* gas-phase ion-pair formation e⁻ + GeF4(py) → GeF4⁻ + pyridine⁺ + e⁻, py: pyridine: B2GP-PLYP-D3(BJ)//ωB97X-D3(BJ) (remark: not checked against measurements) thermodynamic threshold energy at 0 K 8.58 eV
* SiBrCl/HfSi(210) (Si termination, lattice parameters b < c < a): rev-vdW-DF2 (remark: this method missed its lab check) ΔE_f [HCl(g)/SiH4(g)/HBr(g)/H2(g) reference] -2.99 eV
* zinc-blende InP (F-43m), B on P's site, charge -2, no free-carrier scattering: HSE06 (partly with r²SCAN force constants) + T-matrix and Boltzmann transport (remark: the same calculation in r2SCAN missed its lab check on dopants that give free carriers; the defect's scattering is probably a little low) threshold defect concentration (10% decrease in lattice thermal conductivity κ_lat, 300 K) 1.2e+19 cm⁻³, threshold defect concentration (50% decrease in lattice thermal conductivity κ_lat, 300 K) 2.1e+20 cm⁻³
* interstitial H near the interface of Hf0.5Zr0.5O2/SiO2 on Si(001), 0.3 Å into the amorphous SiO2 from interface 4, the lower (001) face of Si against SiO2, bonded to 1 O at charge +1, bonded to 1 Si at charge -1: HSE06 (remark: one site in one model; its depth differs with its charge) total spin magnetic moment (q = -1) 0.00 μB, nearest-neighbor distance of the H atom, to Si, charge state -1 1.45 Å, partial charge of the hydrogen atom from intrinsic atomic orbitals, charge state -1 -0.16 e
* HF2⁻ attack on a Si(OSiH3)2Cl-OSiH3 cluster representing SiO2 with Si–O bond rupture in aqueous medium, 3 additional explicit water molecules, 1 M etchant, associative mechanism: PBE0-D3(BJ)/SMD//B3LYP-D4 (remark: this method missed its lab check; the change with temperature is unreliable) common logarithm of the transition-state theory (TST) rate per bond per second in 1 molar etchant at 80 °C 2.9
* clean W(110) surface, tetrakis(dimethylamido)hafnium adsorbed on a full inhibitor layer of 3-hexyne (bound by hexyne → C6H9* + ½ H2; 3.4 per nm²), less one molecule per cell,, A = 1.48 nm², P = 10 Pa: transition-state theory on optB88-vdW//r²SCAN+rVV10 (remark: not checked against measurements; with estimated vibrations) log10 of the equilibrium fractional coverage of the molecular (non-dissociated) precursor state at 250 °C, ignoring its reactions -5.9
* isolated neutral Ge–Ru atom pair, lowest electronic state obtained, classical binary collision, repulsive part of the potential only, energy in the centre-of-mass frame: scalar-relativistic PBE0 (remark: not checked against measurements) diffusion cross section at 100 eV 4.31 Å², diffusion cross section at 300 eV 2.74 Å², diffusion cross section at 1000 eV 1.48 Å², diffusion cross section at 3000 eV 0.803 Å²
* the gas-phase dissociation Mo(MeCp)(CO)⁻ → Mo(MeCp)⁻ + CO: ωB97M-V//ωB97X-D3(BJ) (remark: not checked against measurements; a ground state's spin is unsure) dissociation energy D_0 1.84 eV